We ran DD-RSH-CAM on Ag_i in cubic lanthanum oxide (Ia-3, no. 206) and found that its shortest Ag–O bond length, q = +3 is 2.01 Å, its shortest Ag–O bond length, q = +2 is 2.23 Å, its shortest Ag–O bond length, q = +1 is 2.16 Å and its shortest Ag–O bond length, q = -1 is 2.76 Å.